Calculated properties

boehmite (HAlO2) (Cmc21, No. 36), +1.6% isotropic strain within the (010) plane | PBE+D3(BJ) (remark: doubtful) | hole eff. mass (directional harmonic avg.): 1.120 m_e
YScInN3 (P3m1) | DFT (LDA) (remark: doubtful) | hole eff. mass (directional harmonic avg.): 0.414 m_e
WMo3Te8 (Pmm2, No. 25) | rev-vdW-DF2 (remark: doubtful) | hole eff. mass (directional harmonic avg.): 1.500 m_e
HfSiO4 (Cmmm, No. 65), applied [010]–[100] shear of +1.5% | SCAN | hole eff. mass (directional harmonic avg.): 1.677 m_e | energy difference ΔE with respect to the unstrained lattice: 0.550 meV per atom | stress in shear: 1.166 GPa
La2GaInO6 (R-3) | WC | hole eff. mass (directional harmonic avg.): 1.569 m_e
TaNbS5 (Pmm2, No. 25) | DFT-PBEsol | hole eff. mass (directional harmonic avg.): 1.519 m_e
h-BN (P63/mmc, No. 194), applied [1-100]–[11-20] shear of +1.8% | MS2 (remark: doubtful) | hole eff. mass (directional harmonic avg.): 0.999 m_e
MoTe4Br (P-1) | DFT-PBE (remark: doubtful) | hole eff. mass (directional harmonic avg.): 0.898 m_e
In2SeS (P-6m2, No. 187), uniaxially strained by -1.5% along [11-20] | DFT (LDA) | hole eff. mass (directional harmonic avg.): 0.132 m_e
AgGaSiO4 (I212121, No. 24), P = 3 GPa | DFT (LDA) | hole eff. mass (directional harmonic avg.): 1.554 m_e
TiO2 (P3121, No. 152) | GFN1-xTB (tight binding) (remark: doubtful) | hole eff. mass (directional harmonic avg.): 2.618 m_e; vs experiment: TiO2 (anatase, I41/amd): hole mass 0.8 m_e (298 K)
ScNbO4 (Cmmm, No. 65) | DFT-PBEsol | hole eff. mass (directional harmonic avg.): 2.072 m_e
Ga4Te2SeS (P3m1, No. 156) | DFT (LDA) (remark: doubtful: the gap is so narrow that the bands may be inverted) | hole eff. mass (directional harmonic avg.): 0.206 m_e
GeSiO4 (Cc, No. 9) | DFT-PBEsol (remark: doubtful) | hole eff. mass (directional harmonic avg.): 9.074 m_e
InGa2Al2As5 (R3m, No. 160) | DFT-PBEsol (remark: doubtful: the gap is so narrow that the bands may be inverted) | hole eff. mass (directional harmonic avg.): 0.102 m_e
Rh2O3(III)-type In2O3 | DFT-PBE (remark: doubtful) | hole eff. mass (directional harmonic avg.): 3.182 m_e
MgCdZn2O4 (P1, No. 1) | DFT-PBEsol | hole eff. mass (directional harmonic avg.): 0.510 m_e | energy per atom referenced to the Pm atomic arrangement: -1.672 meV per atom
CrOCl (P2/c, No. 13) | SCAN | hole eff. mass (directional harmonic avg.): 2.104 m_e | largest on-site spin moment: 2.796 μB
Cs2HgCl4 (P21, No. 4), +0.8% isotropic strain within the (010) plane | PBEsol+D3(BJ) (remark: doubtful: it relaxed to a cell whose proportions differ from the given one's by over 8%) | hole eff. mass (directional harmonic avg.): 0.959 m_e | energy difference ΔE with respect to the unstrained lattice: 0.454 meV per atom | mean in-plane stress σ∥ (positive = tensile): 0.271 GPa
LaGaSc2O6 (R3, No. 146), -1.2% isotropic strain within the (10-10) plane | DFT-PBE (remark: doubtful) | hole eff. mass (directional harmonic avg.): 1.762 m_e
YSc5GaN7 (Cm, No. 8) | mBJ | hole eff. mass (directional harmonic avg.): 0.526 m_e
LiSb2NbO6 (P4mm, No. 99) | PBE+D3(BJ) | hole eff. mass (directional harmonic avg.): 1.044 m_e
Pb2TiSnO6 (Pmm2, No. 25) | LDA+U | hole eff. mass (directional harmonic avg.): 0.584 m_e
MoSSe (P63mc, No. 186), uniaxially strained by +1.6% along [1-100] | PBE+D3(BJ) | hole eff. mass (directional harmonic avg.): 0.751 m_e | energy difference ΔE with respect to the unstrained lattice: 2.654 meV per atom | axial stress under uniaxial loading (tensile positive): 2.997 GPa
ZnAl2P2I2 (P1, No. 1) | WC | hole eff. mass (directional harmonic avg.): 0.666 m_e
As2S3 (P-1), -0.75% uniaxial strain along [100] | PBE+D3(BJ) | hole eff. mass (directional harmonic avg.): 1.231 m_e | energy difference ΔE with respect to the unstrained lattice: 0.124 meV per atom | axial stress under uniaxial loading (tensile positive): -0.220 GPa
GeSi5 (Imm2, No. 44) | GFN1-xTB (tight binding) | hole eff. mass (directional harmonic avg.): 0.273 m_e
ilmenite-type LiTaO3 | GLLB-SC | hole eff. mass (directional harmonic avg.): 2.129 m_e
MgSnO2 (P4mm) | LDA (VWN) (remark: doubtful) | hole eff. mass (directional harmonic avg.): 1.659 m_e
LaYNb2O8 (C2, No. 5), applied [001]–[010] shear of +1.12% | DFT-PBE (remark: doubtful) | hole eff. mass (directional harmonic avg.): 1.797 m_e
GeSi2O6 (C2), +1% biaxial strain in the (001) plane, other dimensions held | DFT-PBEsol (remark: doubtful) | hole eff. mass (directional harmonic avg.): 3.323 m_e
PbF2 (P41212, No. 92) | DFT-PBE (remark: doubtful) | hole eff. mass (directional harmonic avg.): 3.076 m_e